Simulation summary

crystal  case  functional  remark  result
unmodified ZrO2(-111) in the monoclinic phase  ordered monolayer of the alcohol C8H18O (R-OH → RO* + H*, R = octyl, H* on a surface anion)  optB88-vdW on rev-vdW-DF2 geometries  this kind of calculation missed its lab check; at one density or more, protons moved, so the layer isn't quite the equation's product  packing density with the lowest energy per molecule (out of 2.25 and 4.51) 2.25 molecules/nm²
bare ZrN(100)  ordered monolayer of the amine C8H19N (R-NH2 → RNH2*, R = octyl)  r2SCAN+rVV10 on rev-vdW-DF2 geometries  this kind of calculation missed its lab check  packing density with the lowest energy per molecule (out of 3.18, 3.82 and 4.77) 3.18 molecules/nm²
4H-SiC(0001) slab whose top Si atoms each carry one OH  ordered monolayer of the aminosilane C15H33NSi (O-H* + R-SiMe2(NMe2) → O-SiMe2R* + HNMe2, R = undec-10-enyl)  r2SCAN+rVV10 on rev-vdW-DF2 geometries  this kind of calculation missed its lab check; on the hexagonally stacked one of this polytype's two terraces; at one density or more, the reference surface relaxed to a lower form  packing density with the lowest energy per molecule (out of 2.04, 2.44 and 3.05) 2.04 molecules/nm²
bare Pd(111) substrate  ordered monolayer of the amine C6H7N (R-NH2 → RNH2*, R = phenyl)  rev-vdW-DF2  this kind of calculation missed its lab check; r2SCAN+rVV10's magnetism here may be an artefact; at one density or more, not every molecule is bonded to the surface; at one density or more, without spin, though the layer may be magnetic  packing density with the lowest energy per molecule (out of 3.81, 4.36 and 5.09) 3.81 molecules/nm²
bare GaN(10-10)  ordered monolayer of the phosphonic acid C11H25O3P (R-PO(OH)2 → RPO3H* + H*, R = undecyl, H* on a surface anion)  rev-vdW-DF2  this kind of calculation missed its lab check; at one density or more, protons moved, so the layer isn't quite the equation's product  packing density with the lowest energy per molecule (out of 2.43, 3.04 and 4.06) 3.04 molecules/nm²
bare Cu(110) substrate  ordered monolayer of the carboxylic acid C19H38O2 (R-COOH → RCOO* + ½ H2, R = octadecyl)  BEEF-vdW on rev-vdW-DF2 geometries  this kind of calculation missed its lab check  packing density with the lowest energy per molecule (out of 3.72, 4.46 and 5.58) 3.72 molecules/nm²
unfunctionalized AlN(10-10)  ordered monolayer of the phosphonic acid C6H6F9O3P (R-PO(OH)2 → RPO3H* + H*, R = 1H,1H,2H,2H-perfluorohexyl, H* on a surface anion)  optB88-vdW on rev-vdW-DF2 geometries  this kind of calculation missed its lab check; at one density or more, protons moved, so the layer isn't quite the equation's product  packing density with the lowest energy per molecule (out of 2.16, 2.59 and 3.24) 3.24 molecules/nm²
bare Ag(111) substrate  ordered monolayer of the alkyne C8H6 (R-C≡CH → RCC* + ½ H2, R = phenyl)  rev-vdW-DF2  this kind of calculation missed its lab check  packing density with the lowest energy per molecule (out of 3.47, 3.97 and 4.63) 4.63 molecules/nm²